Simulation summary

wurtzite AlP(11-20) surface (space group P6_3mc), 11.6 Å thick layer
functional: HSE06@PBE
IP: 6.21 eV

KNa2VO4, (100) film, about 14 Å thick (on the ordered crystal's own axes), with S for the outermost O
functional: r²SCAN
IP: 6.66 eV

hexagonal PbS(11-20) surface (space group P6_3/mmc), 8.1 Å thick layer
functional: HSEsol
IP: 4.88 eV
measured: PbS (Fm-3m): ionisation energy = 5 eV (photoemission threshold)

orthorhombic K3H2F(100) surface (space group Immm), 3.9 Å thick layer
functional: HISS
IP: 4.62 eV

K2CuO2, (110)-oriented film, ~11 Å thick, indexed on the ordered crystal's axes
functional: HSE06
IP: 4.68 eV

orthorhombic Sc3InGaN5(010) surface (space group Imm2), 4.5 Å thick layer
functional: PBEsol
IP: 4.13 eV

monoclinic In3Ga3Se4Te2 (space group Cm), isolated sheet, 1 layer thick
functional: r2SCAN+D4
remark: doubtful
IP: 5.68 eV

orthorhombic AlVO4(110) surface (space group Cmcm), 9.1 Å thick layer
functional: TASK
IP: 8.06 eV

orthorhombic InGaSe2 (space group Imm2), isolated sheet, number of layers: 2
functional: HSE06+D3
IP: 6.07 eV

rhombohedral SnZrBr6(11-20) surface (space group R-3), 10.2 Å thick layer
functional: HSE06
IP: 7.25 eV

orthorhombic RbAu2PSe4(010) surface (space group I222), 8.0 Å thick layer
functional: HISS
IP: 6.30 eV

Cd3HgS2Te2 (space group P3m1), (11-20) surface, 10.9 Å film
functional: AM05
IP: 5.20 eV

Cd2ZnSe3 (space group P31m), (10-10) surface, 6.3 Å film
functional: HISS
IP: 6.82 eV

orthorhombic Cd2SeTe(100) surface (space group Pmn2_1), 4.5 Å thick layer
functional: HSE06@PBE
IP: 6.06 eV

Gd2O3, (0001)-oriented film, thickness ≈ 12 Å
functional: HSEsol
IP: 7.08 eV

orthorhombic PbSnTe2 (space group Amm2), isolated sheet, number of layers: 3
functional: PBEsol
remark: doubtful
IP: 3.73 eV